Simulation summary

amorphous InGaZnO4 cooled from the melt at 3 K/ps, In atom (bonded to 6 O; 3.69 Å from the defect) at an O vacancy holding one H (charge -1; as H on metal; the missing O was bonded to 1 In, 1 Ga and 2 Zn; nearest metals Ga at 1.7 Å, Zn at 1.9 Å, In at 2.4 Å, Zn at 2.5 Å and Ga at 3.5 Å); r2SCAN (remark: not checked against measurements; a learned potential made the glass; it may ionize in a larger cell; metals trap two of the electrons, and in HSE06 such forms are almost never as stable as charge +1; without the cell's charged background, about 0.2 eV higher per unit of positive charge; with the core hole its sign may differ); initial-state chemical shift of the In 1s binding energy from its mean in the defect-free film: -0.17 eV; In 1s binding energy shift in the initial-state approximation, relative to the same atom without the defect: -0.42 eV